Simulation summary

Formula	Space group	Case	Method	Remark	²⁷Al quadrupolar coupling constant [MHz]	net unpaired spin inside the atomic Voronoi polyhedron [electrons]
wurtzite AlN	P63mc	Ge on Al's site next to S on N's site, charge +1, spin 1/2, about Cs symmetry, nucleus: Al with 4 N at 1.88 to 1.90 Å, 4.92 Å from the atom with the most spin, mean of 2 alike	DD-PBE0 on HSE06 geometries	this charge is never the stable one	1.75	0.005
sapphire (Al₂O₃)	-	Ge_Al–Y_Al pair, charge 0, spin 1/2, about C3 symmetry, nucleus: Al with 6 O at 1.83 to 2.00 Å, 3.6 Å from the atom with the most spin, mean of 3 alike	r2SCAN on HSE06 geometries	this charge is never the stable one	3.00	0.003